crystal, space group, functional, remark, largest atomic moment [μB], magnetisation [T], size of the spin polarisation at Fermi level [%], lead of parallel spins over the best other order [meV per magnetic atom]
tetragonal Sc5AgHg2, I4/mcm, r2SCAN, the magnetic order is undecided, 0.28, 0.16, 0.00, 3